{"formula": "Cd6S2SeTe3", "sg": "P3m1", "case": "biaxially strained by -2.4% in the (10-10) plane", "xc": "r²SCAN", "strain energy [meV atom⁻¹]": 8.237, "half-trace of the in-plane stress tensor (compression negative) [GPa]": -1.664}
{"formula": "ordered In0.75Al0.25Sb0.25P0.5As0.25", "sg": "Ima2", "case": "biaxially strained by +1% in the (001) plane", "xc": "r²SCAN", "strain energy [meV atom⁻¹]": 1.447, "half-trace of the in-plane stress tensor (compression negative) [GPa]": 0.856}